DFT results

Task: estimate the r2SCAN shifted to the HSE06 gap result for Al1 Be1 Fe1 V1 [F-43m, #216].
Answer: direct optical absorption coefficient α at λ = 589 nm 78 per μm and theoretical maximum power conversion efficiency of a 0.5 μm thick solar cell from direct absorption 19.9 %

Task: estimate the r2SCAN shifted to the HSE06 gap result for MnSc2Se4 [Fd-3m].
Answer: direct optical absorption coefficient α at λ = 589 nm 0.41 per μm and theoretical maximum power conversion efficiency of a 0.5 μm thick solar cell from direct absorption 13.7 %

Q: What does r2SCAN shifted to the HSE06 gap give for Bi1 O6 Pu1 Rb2 [Fm-3m, #225]?
A: The direct optical absorption coefficient α at λ = 589 nm is 0.00 per μm and the theoretical maximum power conversion efficiency of a 0.5 μm thick solar cell from direct absorption is 13.6 %.

Q: What does r2SCAN shifted to the HSE06 gap give for Fe1 Se1 Sn3 [Pm-3m, #221]?
A: The direct optical absorption coefficient α at λ = 589 nm is 5.8 per μm and the theoretical maximum power conversion efficiency of a 0.5 μm thick solar cell from direct absorption is 17.0 %.

Task: estimate the r2SCAN+rVV10 shifted to the HSE06 gap result for antiperovskite Rb3AuO [Pm-3m, #221].
Answer: direct optical absorption coefficient α at λ = 589 nm 6.9 per μm and theoretical maximum power conversion efficiency of a 0.5 μm thick solar cell from direct absorption 28.5 %

Task: estimate the r2SCAN+U shifted to the HSE06 gap result for Fr2 I6 U1 [Fm-3m, #225].
Answer: direct optical absorption coefficient α at λ = 589 nm 0.00 per μm and theoretical maximum power conversion efficiency of a 0.5 μm thick solar cell from direct absorption 7.2 %

Q: What does r2SCAN shifted to the HSE06 gap + SOC give for Rb2CaPuO6 [Fm-3m]?
A: The direct optical absorption coefficient α at λ = 589 nm is 0.00 per μm and the theoretical maximum power conversion efficiency of a 0.5 μm thick solar cell from direct absorption is 17.9 %.

Q: What does r2SCAN+rVV10 shifted to the HSE06 gap give for CaTe [Pm-3m]?
A: The direct optical absorption coefficient α at λ = 589 nm is 0.21 per μm and the theoretical maximum power conversion efficiency of a 0.5 μm thick solar cell from direct absorption is 1.3 %.

Task: estimate the r2SCAN+rVV10 shifted to the HSE06 gap result for Cd1 Te1.
Answer: direct optical absorption coefficient α at λ = 589 nm 4.9 per μm and theoretical maximum power conversion efficiency of a 0.5 μm thick solar cell from direct absorption 29.1 %

Task: estimate the r2SCAN shifted to the HSE06 gap result for K10SrSi12 [I-43m].
Answer: direct optical absorption coefficient α at λ = 589 nm 15 per μm and theoretical maximum power conversion efficiency of a 0.5 μm thick solar cell from direct absorption 25.4 %

Q: What does r2SCAN+rVV10 shifted to the HSE06 gap give for F1 Fr4 H3 [Pm-3m, #221]?
A: The direct optical absorption coefficient α at λ = 589 nm is 0.00 per μm and the theoretical maximum power conversion efficiency of a 0.5 μm thick solar cell from direct absorption is 7.2 %.

Q: What does r2SCAN+U shifted to the HSE06 gap give for Tm2Mn2O7 [Fd-3m]?
A: The direct optical absorption coefficient α at λ = 589 nm is 0.00 per μm and the theoretical maximum power conversion efficiency of a 0.5 μm thick solar cell from direct absorption is 7.0 %.

Task: estimate the r2SCAN shifted to the HSE06 gap result for NbFeAs [F-43m].
Answer: direct optical absorption coefficient α at λ = 589 nm 0.00 per μm and theoretical maximum power conversion efficiency of a 0.5 μm thick solar cell from direct absorption 8.2 %

Task: estimate the r2SCAN shifted to the HSE06 gap result for Ho3Cu3Sb4 [I-43d].
Answer: direct optical absorption coefficient α at λ = 589 nm 57 per μm and theoretical maximum power conversion efficiency of a 0.5 μm thick solar cell from direct absorption 17.8 %

Task: estimate the r2SCAN shifted to the HSE06 gap + SOC result for Bi1 K3 Se3 [P213, #198].
Answer: direct optical absorption coefficient α at λ = 589 nm 0.00 per μm and theoretical maximum power conversion efficiency of a 0.5 μm thick solar cell from direct absorption 12.1 %

Task: estimate the r2SCAN shifted to the HSE06 gap result for K2NaIrO6 [Fm-3m].
Answer: direct optical absorption coefficient α at λ = 589 nm 1.4 per μm and theoretical maximum power conversion efficiency of a 0.5 μm thick solar cell from direct absorption 23.1 %

Task: estimate the r2SCAN shifted to the HSE06 gap result for Ni1 Si64 [P-43m, #215].
Answer: direct optical absorption coefficient α at λ = 589 nm 2.3 per μm and theoretical maximum power conversion efficiency of a 0.5 μm thick solar cell from direct absorption 14.8 %

Q: What does r2SCAN+rVV10 shifted to the HSE06 gap give for Ba2 Hf1 Se6 Zr1 [Fm-3m, #225]?
A: The direct optical absorption coefficient α at λ = 589 nm is 19 per μm and the theoretical maximum power conversion efficiency of a 0.5 μm thick solar cell from direct absorption is 16.7 %.

Q: What does r2SCAN shifted to the HSE06 gap give for Ru1 S1 Se1 [P213, #198]?
A: The direct optical absorption coefficient α at λ = 589 nm is 0.81 per μm and the theoretical maximum power conversion efficiency of a 0.5 μm thick solar cell from direct absorption is 13.9 %.

Q: What does r2SCAN+rVV10 shifted to the HSE06 gap give for Cl6 Cs2 Pb1 Yb1 [Fm-3m, #225]?
A: The direct optical absorption coefficient α at λ = 589 nm is 0.00 per μm and the theoretical maximum power conversion efficiency of a 0.5 μm thick solar cell from direct absorption is 11.7 %.

Q: What does r2SCAN+U shifted to the HSE06 gap give for Ba2 O6 U1 V1 [R-3m, #166]?
A: The direct optical absorption coefficient α at λ = 589 nm is 0.00 per μm and the theoretical maximum power conversion efficiency of a 0.5 μm thick solar cell from direct absorption is 5.0 %.

Task: estimate the r2SCAN+U shifted to the HSE06 gap result for Er2V2O7 [Fd-3m].
Answer: direct optical absorption coefficient α at λ = 589 nm 0.00 per μm and theoretical maximum power conversion efficiency of a 0.5 μm thick solar cell from direct absorption 6.6 %

Q: What does r2SCAN shifted to the HSE06 gap + SOC give for ordered Ba0.25Sr0.75Te [Pm-3m, #221]?
A: The direct optical absorption coefficient α at λ = 589 nm is 0.00 per μm and the theoretical maximum power conversion efficiency of a 0.5 μm thick solar cell from direct absorption is 9.2 %.

Q: What does r2SCAN+rVV10 shifted to the HSE06 gap give for Ba3P2 [Ia-3]?
A: The direct optical absorption coefficient α at λ = 589 nm is 0.22 per μm and the theoretical maximum power conversion efficiency of a 0.5 μm thick solar cell from direct absorption is 13.9 %.